compound, case, theory, remark, result
[Ru(H2O)6]^3+ + CH5N <=> [Ru(CH5N)(H2O)5]^3+ + H2O (aqueous), "ligand, in any protonation state: methylamine", r2SCAN-D4/SMD//B3LYP-D4 with no outer waters, the same calculation in ωB97M-V/SMD missed its lab check; the method's mean absolute error on like measurements is 8.8 log units, log10 of the stability constant at 25 °C 12.2
"amorphous mixed oxide of indium, gallium and zinc in the atomic proportions 3:1:2", "In atom (bonded to 4 O and 1 H; to 5 O without the defect; 1.84 Å from the defect) at an O vacancy holding one H (charge +1; as H on metal; the missing O was bonded to 3 In and 1 Zn; nearest metals Zn at 1.7 Å, In at 2.2 Å, In at 2.5 Å, In at 2.6 Å and In at 3.4 Å)", HSE06 on r2SCAN geometries, "such values missed their lab check, which had only other elements; a learned potential made the glass; includes a lasting rearrangement of the glass", ¹¹⁵In nuclear quadrupole coupling constant (C_Q) 189 MHz